compound  system  functional  remark  E_seg at the most stable site, relative to a bulk NiAl interstitial site (negative = bound) [eV]
interstitial C at the Σ7 (321)[-111] symmetric tilt grain boundary in CsCl-type NiAl  one segregated atom for every 0.92 nm² of boundary  r²SCAN  not checked against measurements  -1.83